Calculated properties

1. CeZnGeO (space group P4/nmm): DFT (r2SCAN) CIE L* 72, a* coordinate in CIELAB color space 6, CIELAB b* (+ yellow, − blue) 28, colour coordinate C* (CIELAB) 29
2. FrHfCl14 (space group P1): r²SCAN+rVV10 nearest-neighbour Cl–Cl distance 2.01 Å, NN Hf–Cl separation 2.40 Å, NN Fr–Cl separation 3.51 Å
3. La4PSeS2 (space group P2/m): r²SCAN+rVV10 density of states at the Fermi energy 0.45 per eV per atom
4. Ca5Ag (space group C2/m): DFT (r2SCAN) electric field gradient (EFG) V_zz at silver nuclei -7.17 ×10²¹ V/m², quadrupole asymmetry parameter for silver 0.09
5. Ca2Mg3Cu2 (space group Cmmm): DFT (r2SCAN) ΔH_f -0.1 eV atom⁻¹
6. LaTiGe (space group I4/mmm): DFT (r2SCAN) interband ε_2 at 3 eV 14, interband ε_2 at 5 eV 8.3
7. C14H8Br2O2 (space group P21212): r²SCAN+rVV10 E_hull 268 meV/atom, cohesive energy 5.28 eV atom⁻¹, mass per unit volume 2.09 g/cm^3
8. La2SeS2 (space group Cmc21): r²SCAN+rVV10 shifted to the HSE06 gap n_∞ 2.72, ε_inf 7.41, refractive index n (λ = 589 nm) 2.99, optical anisotropy Δn in the long-wavelength limit 0.154, birefringence (λ = 589 nm) 0.242, lowest photon energy with direct absorption coefficient α_dir ≥ 1 μm⁻¹ 1.93 eV